Task: estimate the HSE06+D4 result for the (11$\bar{2}$0) rhombohedral ZnHg$_{4}$S$_{5}$ surface [R3m, No. 160] (4.2 Å slab).
Answer: IP 6.29 eV

Q: What does r²SCAN+D3(BJ) give for a nanosheet of orthorhombic MoSeTe [Pmn2$_{1}$, No. 31] (layer count 4) (remark: doubtful)?
A: The IP is 5.04 eV.

Task: estimate the hybrid DFT (HSE06) result for the (11$\bar{2}$0) trigonal CuAgCl$_{2}$ surface [P3m1, No. 156] (5.9 Å slab).
Answer: IP 6.78 eV

Q: What does PBE+D3(BJ) give for a sheet of InSb2Se4Br [C2/m] (2 layers)?
A: The IP is 5.53 eV.

Task: estimate the PBE0@PBE result for the (010) orthorhombic HfSr$_{2}$O$_{4}$ surface [Pbam, No. 55] (10.3 Å slab).
Answer: IP 6.00 eV

Q: What does PBE0@PBE give for a (11-20)-oriented surface of Ba2RbPCl2 [P-6m2] (8.9 Å slab)?
A: The IP is 3.50 eV.

Task: estimate the DFT (PBE) result for the (110) chalcopyrite GaCuS$_{2}$ surface (5.6 Å slab).
Answer: IP 5.50 eV

Task: estimate the hybrid DFT (HSE06) result for the (110) cubic BiNa$_{3}$ surface (5.4 Å slab).
Answer: IP 3.13 eV